Within r2SCAN with HSE06 band edges, argon at an interstitial site (Ar_i) in cubic scandia (atoms exchanged with reservoirs of the pure elements) (remark: a lower state may be missing; not checked against measurements) is found to have an E_form (E_F at midgap) of 5.69 eV and an energetically most favorable charge state, Fermi level halfway between VBM and CBM of 0.00 e.
Manganese at an interstitial site (Mn_i) in monoclinic ordered Sc0.125Al0.875N (Cm, No. 8) (chemically ordered alloy, elemental reservoirs (Δμ_i = 0 for all species)) was studied in hybrid DFT (HSE06) (remark: a lower state may be missing; a hybrid suits this metal reservoir poorly; not checked against measurements), where its E_form (E_F at midgap) equals 4.29 eV, its energetically most favorable charge state, Fermi level halfway between VBM and CBM equals 2 e, its formation energy at the VBM for charge state +4 equals -2.79 eV, its formation energy at the VBM for charge state +3 equals -2.38 eV, its formation energy at the VBM for charge state +2 equals -1.05 eV and its formation energy at the VBM for charge state +1 equals 2.00 eV.